Q: What does HSE06 give for a neutral Se-site vacancy (V_Se) in CaLaSe2 (I4_1/amd) (32-atom supercell, referenced to the pure elements) (remark: doubtful: it includes the strain energy of another functional's geometry)?
A: The formation energy E_f is 4.86 eV.

Task: estimate the optB86b-vdW result for the (11-20) surface of NiAuSnSb (P3m1) (6.2 Å film) (remark: doubtful: it includes the strain energy of another functional's geometry).
Answer: surface energy per unit area 1.04 J m⁻²

Q: What does PET-OMat-S (machine-learned potential) give for the (110) facet of Hf5Fe4Al (P4/mmm) (8.8 Å thick film)?
A: The surface energy per unit area is 1.91 J m⁻².

Q: What does PBEsol give for Zr4Co (Ibam)?
A: The D(E) averaged from about 0.2 eV below to about 0.2 eV above EF is 1.417 states/eV per atom.

Q: What does HSE06 give for the (100) facet of InGa4AsSb4 (Imm2) (4.3 Å thick film)?
A: The electron affinity is 3.61 eV.

Task: estimate the GAM result for a neutral Ru-site vacancy (V_Ru) (next to 4 Al and 4 Nb) in TiNb2Ru6Al3 (I4/mmm) (24-atom supercell, referenced to the pure elements) (remark: doubtful: it includes the strain energy of another functional's geometry).
Answer: formation energy E_f 3.69 eV

Q: What does r2SCAN+rVV10 give for the (110) facet of Ni4Si (I4/m) (11.5 Å thick film)?
A: The surface energy per unit area is 3.02 J m⁻².

Q: What does vdW-DF3-opt2 give for GaAl4As5 (I-4m2)?
A: The conduction-band effective mass is 0.12 m_0.

Task: estimate the PET-OMat-S+D3(BJ) (machine-learned potential) result for As on the Se site (As_Se) in Cs2Li2ZrSe4 (C222) (1 out of 16).
Answer: substitution energy 2.59 eV

Q: What does SevenNet-l3i5 (machine-learned potential) give for a neutral Ta-site vacancy (V_Ta) in InTaO4 (Cmmm) (24-atom supercell, referenced to the pure elements)?
A: The formation energy E_f is 16.51 eV.

Q: What does r2SCAN+rVV10 give for Cu on the Pb site (Cu_Pb) in La2PbTiO6 (R3) (1 out of 4) (remark: doubtful: the run may have ended in a false, metastable or unconverged electronic or spin state)?
A: The computed max. energy gap near EF is 2.385 eV and the computed energy gap between occupied and unoccupied states is 0.000 eV.

Task: estimate the r2SCAN result for Ti6Cu4In5Pb (Amm2) (remark: doubtful: the cell and its end members may not have kept one structure).
Answer: energy of mixing ΔE_mix (reference states: Ti3Cu2In3 and Ti3Cu2Pb3, both in space group P-62m) -5.537 meV/atom